When CsRbAuP [Ama2] is calculated with EV93, the directional harmonic mean hole mass ⟨1/m_h*⟩⁻¹ is 1.462 mₑ.
When a calcium atom occupying a neodymium lattice site in NdNi2P2 [I4/mmm] (1 in 5) is calculated with r²SCAN, the density of states within about 0.4 eV of the Fermi energy is 0.491 states/eV per atom, the DOS spin polarization near E_F is 16.71 %, the total spin moment m_s of the cell is 12.25 μB and the maximum site-projected spin moment is 3.097 μB.
We ran HISS on a neutral palladium-on-indium antisite (next to 1 Al, 5 In and 8 Pd) in Pd4In3Al [P4/mmm] (32-atom cell) and found that its density of states within about 0.4 eV of the Fermi energy is 0.265 states/eV per atom.
When Pb5Sn3Te8 [Cmmm] is calculated with r²SCAN, the a is 12.95 angstrom, the b is 12.95 angstrom and the unit cell dimension c is 6.477 angstrom.
We ran r²SCAN on a nitrogen atom occupying an oxygen lattice site (4-fold site) in ScHf2NbO8 [C2] (1 in 16) and found that its substitutional energy is 5.34 eV.
When a carbon atom occupying a nitrogen lattice site (site 1 of 4) in Y3Sc5N8 [C2/m] (1 in 16) is calculated with PBEsol, the substitutional energy is 4.08 eV.
When the (101) facet of Ta3WMn2 [P4/mmm] (11.7 Å film) is calculated with MACE-MPA-0 (machine-learned potential), the γ_surf is 2.95 J m⁻².
When the (10-10) facet of UPdSn [P6_3/mmc] (12.8 Å film) is calculated with PBEsol, the mean NN distance is 2.795 angstrom, the film thickness t from the outermost nuclear positions is 11.44 angstrom and the min. internuclear distance is 2.679 angstrom.
We ran BLYP on the (11-20) surface of PtPdAgB [R3m] (4.6 Å film) and found that its density of states within about 0.2 eV of the Fermi energy is 0.413 states/eV per atom.
When a neutral palladium vacancy defect (site 1 of 3) in Ba2MgPd4Sb3 [P-4m2] (40-atom cell) is calculated with r2SCAN+SOC, the density of states within about 0.4 eV of the Fermi energy is 0.452 states/eV per atom.
When ZrMoGe [Pnma] is calculated with PBEsol, the density of states within about 0.4 eV of the Fermi energy is 0.483 states/eV per atom.
We ran HSE06 on a neutral native indium interstitial in In3P2As [Pm] (24-atom cell) and found that its computed energy separation between the highest filled and lowest empty states is 0.000 eV.